[r²SCAN shifted to the HSE06 gap+SOC] intermetallic K₄Cd₂PbSn (Amm2): theoretical absorption onset energy minus bandgap = 0.29 eV, E_onset (direct absorption, α = 10/μm) = 1.31 eV, α_dir(589 nm) = 62 per μm, ideal solar cell efficiency for a 0.5 μm thick absorber with direct absorption only = 3.0 %
[r²SCAN shifted to the HSE06 gap+SOC] Ba₂Bi₂Ge (P2₁/c): theoretical absorption onset energy minus bandgap = 0.39 eV, E_onset (direct absorption, α = 10/μm) = 1.14 eV, α_dir(589 nm) = 38 per μm, ideal solar cell efficiency for a 0.5 μm thick absorber with direct absorption only = 5.1 %
[r²SCAN shifted to the HSE06 gap] Ba3CaSn2 (Ibam): theoretical absorption onset energy minus bandgap = 0.05 eV, E_onset (direct absorption, α = 10/μm) = 1.36 eV, α_dir(589 nm) = 62 per μm, ideal solar cell efficiency for a 0.5 μm thick absorber with direct absorption only = 11.8 %
[r²SCAN shifted to the HSE06 gap] AsPSnZn (I2₁2₁2₁): theoretical absorption onset energy minus bandgap = 0.07 eV, E_onset (direct absorption, α = 10/μm) = 2.24 eV, α_dir(589 nm) = 7.5 per μm, ideal solar cell efficiency for a 0.5 μm thick absorber with direct absorption only = 30.2 %
[r²SCAN+rVV10 shifted to the HSE06 gap] rubidium sodium uranium sulfide Rb₂NaUS₄ (P2/m): theoretical absorption onset energy minus bandgap = 0.38 eV, E_onset (direct absorption, α = 10/μm) = 3.35 eV, α_dir(589 nm) = 0.00 per μm, ideal solar cell efficiency for a 0.5 μm thick absorber with direct absorption only = 7.1 %
[r²SCAN+rVV10 shifted to the HSE06 gap] BrCl₆Ru (C2/c): theoretical absorption onset energy minus bandgap = 0.00 eV, E_onset (direct absorption, α = 10/μm) = 1.72 eV, α_dir(589 nm) = 25 per μm, ideal solar cell efficiency for a 0.5 μm thick absorber with direct absorption only = 31.8 %
[r²SCAN+rVV10 shifted to the HSE06 gap] Rb2K2HgBi2 (R-3m): theoretical absorption onset energy minus bandgap = 0.58 eV, E_onset (direct absorption, α = 10/μm) = 2.05 eV, α_dir(589 nm) = 14 per μm, ideal solar cell efficiency for a 0.5 μm thick absorber with direct absorption only = 18.9 %
[r²SCAN shifted to the HSE06 gap] Li3SrCuN2 (I41md): theoretical absorption onset energy minus bandgap = 0.19 eV, E_onset (direct absorption, α = 10/μm) = 2.24 eV, α_dir(589 nm) = 5.9 per μm, ideal solar cell efficiency for a 0.5 μm thick absorber with direct absorption only = 26.7 %
[r²SCAN+rVV10 shifted to the HSE06 gap] BiSSeTl (R3m): theoretical absorption onset energy minus bandgap = 0.42 eV, E_onset (direct absorption, α = 10/μm) = 1.89 eV, α_dir(589 nm) = 16 per μm, ideal solar cell efficiency for a 0.5 μm thick absorber with direct absorption only = 17.2 %
[r²SCAN shifted to the HSE06 gap] gadolinium aluminum oxide Gd₄Al₄O₁₁ (P1): theoretical absorption onset energy minus bandgap = 0.46 eV, E_onset (direct absorption, α = 10/μm) = 3.20 eV, α_dir(589 nm) = 0.00 per μm, ideal solar cell efficiency for a 0.5 μm thick absorber with direct absorption only = 7.3 %
[r²SCAN shifted to the HSE06 gap] Tl2AmP4O12 (I-4): theoretical absorption onset energy minus bandgap = 0.11 eV, E_onset (direct absorption, α = 10/μm) = 6.35 eV, α_dir(589 nm) = 1.5 per μm, ideal solar cell efficiency for a 0.5 μm thick absorber with direct absorption only = 28.7 %
[r²SCAN shifted to the HSE06 gap] CoS₃Sb (Pnma): theoretical absorption onset energy minus bandgap = 0.76 eV, E_onset (direct absorption, α = 10/μm) = 2.00 eV, α_dir(589 nm) = 23 per μm, ideal solar cell efficiency for a 0.5 μm thick absorber with direct absorption only = 13.9 %